First-principles data

compound	case	method	remark	P-31 A_iso for the atom with the most unpaired spin in the +1 charge state [MHz]
a Ge dangling bond (backed by three O) with P in place of the Ge near the interface of GeO2 on Ge(001)	3.6 Å into the amorphous GeO2 from interface 2	DFT-HSE06	one site in one model; this method missed its lab check	2241.7